| Compound | Space group | Case | Method | Result |
|---|---|---|---|---|
| orthorhombic B5 Lu3 O12 | Pmna | - | r2SCAN, without spin-orbit coupling, over all directions | effective mass of electrons 1.13 m₀ |
| tetragonal Mg1 Pt2 Zn4 | P4<sub>2</sub>/mnm | - | r2SCAN, from the Fermi surface | mean plasma energy ħω_p 6.55 eV |
| tetragonal La2 O2 Zn1 | I4/mmm | - | r2SCAN meta-GGA | shear modulus G 22 GPa; E-modulus 58 GPa |
| trigonal Ca1 P2 Zn2 | P-3m1 | - | AMSET without the carriers' screening of phonons (r2SCAN's bands fitted to HSE06's, with spin-orbit coupling) | polar optical phonon (POP) fraction of intrinsic electron scattering at 600 K 91 %; AMSET peak σS² along the most favourable axis divided by σS² along the least favourable axis at equal n-type doping and 600 K 8.4; AMSET power factor at 600 K and optimal electron doping along the most favourable axis 39.6 μW/(cm K²); AMSET n-type conductivity at 600 K for n = 10¹⁹ cm⁻³ 66 S/cm; μ<sub>e</sub> (n = 10¹⁹ cm⁻³, 600 K, AMSET) 41 cm² V⁻¹ s⁻¹ |
| orthorhombic C1 Si1 V3 | Cmcm | - | r2SCAN meta-GGA | volume 11.4 A^3/atom |
| orthorhombic O5 Sc2 Ti1 | Cmc2<sub>1</sub> | - | AMSET without the carriers' screening of phonons (r2SCAN's bands fitted to HSE06's, with spin-orbit coupling) | AMSET hole drift mobility at T = 900 K 1 cm² V⁻¹ s⁻¹; p-type PF_max (AMSET, 900 K) 3.0 μW/(cm K²); AMSET-predicted Seebeck coefficient α at n<sub>h</sub> = 10¹⁹ cm⁻³ and T = 900 K 556 μV K⁻¹; figure of merit zT at 900 K and optimal hole doping, using an assumed value of κ<sub>l</sub> 0.25; AMSET hole mobility along the second-best axis at 900 K 0.0 cm² V⁻¹ s⁻¹; intrinsic hole–polar-phonon scattering rate at 900 K 676.3 per ps |
| monoclinic O4 Sc1 Y1 | Cm | - | r2SCAN meta-GGA | formation energy from the elements -3.16 eV atom⁻¹ |
| tetragonal ordered MgTe<sub>0.2</sub>Se<sub>0.8</sub> | I-4m2 | - | Boltzmann equation in r2SCAN+rVV10 | relative coherence contribution to the lattice thermal conductivity at room temperature (BTE, r2SCAN) 1.00 %; highest-to-lowest directional ratio of lattice thermal conductivity κ<sub>l</sub> at room temperature obtained by solving the BTE with r2SCAN force constants 1.81; κ<sub>lat</sub> along the lowest-conductivity axis (T = 300 K, BTE, r²SCAN) 7.44 W/m-K; mean relative phonon linewidth at room temperature (BTE, r2SCAN) 0.70 %; direction-averaged lattice thermal conductivity κ<sub>L</sub> at room temperature from dispersion-corrected r2SCAN 11.5 W/m-K |
| orthorhombic Ba1 In4 Ir1 | Pmma | (001)-oriented surface | r2SCAN meta-GGA | surface formation energy 0.66 J m⁻² |
| tetragonal Be4 K1 P3 | P4/mmm | - | HSE06 hybrid DFT | magnetic moment per atom 0.00 μ_B/atom |
| monoclinic Bi1 Hg2 I2 | P2<sub>1</sub>/c | - | HSE06 with spin-orbit coupling | E<sub>g</sub>,dir − E<sub>g</sub> (HSE06+SOC) 0.06 eV; HSE06 energy gap without minus with spin-orbit interaction 0.45 eV |
| tetragonal Ca1 Mg8 | I4/mmm | - | r2SCAN with the coupling to phonons | Sommerfeld constant from r2SCAN with any spin-orbit coupling correction included 12.44 mJ/(mol K²) |